Calculated properties

trigonal Al2YN3 (P3m1) | GGA-PBEsol | formation energy -1.30 eV atom⁻¹
trigonal ordered AlTe0.25Se0.5S0.25 (P3m1) | SevenNet-l3i5+D3(BJ) (machine-learned potential) | formation energy -0.59 eV atom⁻¹
GeSi3 (C2) | r2SCAN+rVV10 (remark: doubtful: it includes the strain energy of another functional's geometry) | formation energy 0.18 eV atom⁻¹
cubic Si7C (P-43m) | LDA (remark: doubtful: it includes the strain energy of another functional's geometry) | formation energy 0.18 eV atom⁻¹
tetragonal Ni5Fe2Mn3 (P4/mmm) | GGA-PBE | formation energy -0.01 eV atom⁻¹
hexagonal ordered Ta0.5Nb0.5N (P-6m2), P-6m2-type order, 62% pairs of dissimilar atoms | SevenNet-l3i5 (machine-learned potential) | formation energy -1.15 eV atom⁻¹
trigonal VTiSr2Te6 (P-3m1) | GGA-PBE | formation energy -0.86 eV atom⁻¹
trigonal Cu5AuI6 (P3m1) | SevenNet-0 (machine-learned potential) | formation energy -0.23 eV atom⁻¹
monoclinic HgZn5STe5 (Cm) | GGA-PBE (remark: doubtful: it includes the strain energy of another functional's geometry) | formation energy -0.41 eV atom⁻¹
Fe4Co5Pt (Cmmm) | SevenNet-0 (machine-learned potential) (remark: doubtful: it relaxed to a cell whose proportions differ from the given one's by over 8%) | formation energy -0.01 eV atom⁻¹
trigonal ordered WS1.25Te0.75 (P3m1) | LDA (remark: doubtful: it includes the strain energy of another functional's geometry) | formation energy -0.62 eV atom⁻¹
orthorhombic MoZn3N4 (Pmc21) | WC | formation energy -0.31 eV atom⁻¹
rhombohedral Ga2Pt4CuRe (R-3m) | WC (remark: doubtful: it includes the strain energy of another functional's geometry) | formation energy -0.11 eV atom⁻¹
orthorhombic Al3Ni3Zr2Y (Ima2) | PET-OMat-S (machine-learned potential) | formation energy -0.64 eV atom⁻¹
rhombohedral VTaCN (R3m) | rSCAN (remark: doubtful: it includes the strain energy of another functional's geometry) | formation energy -0.93 eV atom⁻¹
LiAu2CuSe2 (P-6m2) | GGA-PBEsol | formation energy -0.11 eV atom⁻¹
trigonal SnGe2 (P3m1) | GGA-PBEsol | formation energy 0.05 eV atom⁻¹
tetragonal HgInS (P4/mmm) | GGA-PBE | formation energy 0.12 eV atom⁻¹
tetragonal GaBP2 (P-4m2) | revPBE+D3(BJ) (remark: doubtful: it includes the strain energy of another functional's geometry) | formation energy -0.20 eV atom⁻¹
orthorhombic PtRu3 (Pmm2) | LDA (remark: doubtful: it includes the strain energy of another functional's geometry) | formation energy 0.07 eV atom⁻¹
orthorhombic ordered Hf0.25Zr0.25Ti0.5Si (Pmmm) | WC | formation energy -0.56 eV atom⁻¹
AuNaTe4 (P2/c) | r²SCAN (remark: doubtful: it includes the strain energy of another functional's geometry) | formation energy -0.30 eV atom⁻¹
zinc-blende NbN | GGA-PBE | formation energy -0.74 eV atom⁻¹ [experiment: NbN (phase not stated): formation enthalpy -237.42 kJ/mol, or -1.2304 eV/atom (298 K)]
orthorhombic WCdMg2O6 (Imm2) | LDA | formation energy -2.31 eV atom⁻¹
YAlN2 (P-6m2) | SevenNet-l3i5+D3(BJ) (machine-learned potential) | formation energy -1.14 eV atom⁻¹
trigonal ordered Cu2Ge0.5Si0.5O4 (P3m1) | MACE-MPA-0 (machine-learned potential) | formation energy -1.25 eV atom⁻¹
trigonal SiSbBr (P3m1) | LDA | formation energy -0.10 eV atom⁻¹
tetragonal Mo4Nb (I4/mmm) | MACE-MPA-0 (machine-learned potential) | formation energy 0.26 eV atom⁻¹
monoclinic ordered In0.5Ga0.25Al0.25P (Pm) | GGA-PBE | formation energy -0.37 eV atom⁻¹
orthorhombic ordered Sr0.5Ca0.5TiO3 (Amm2) | SCAN (remark: doubtful: it includes the strain energy of another functional's geometry) | formation energy -3.51 eV atom⁻¹
rhombohedral HfSi5N8 (R-3m) | MACE-MPA-0 (machine-learned potential) | formation energy -0.92 eV atom⁻¹
HfTiSi2 (P21/m) | SCAN (remark: doubtful: it includes the strain energy of another functional's geometry) | formation energy -0.77 eV atom⁻¹